crystal, case, theory, remark, "log10 of the equilibrium fractional coverage by the intact molecule, ignoring reactions (250 °C)"
"methylated amorphous SiO2 (a model of SiOCH), with 2.8 Si-CH3 and 1.4 OH per nm², carrying the product of O-H* + Mo(NtBu)2(NMe2)2 → O-Mo(NtBu)2(NMe2)* + HNMe2", "H2 adsorbed, 1.45 nm² supercell, gas pressure 10 Pa", transition-state theory on r²SCAN+rVV10, not checked against measurements; one patch of a glass that a learned potential made; the reference surface relaxed to a lower form; the slab may have a lower form, -8.0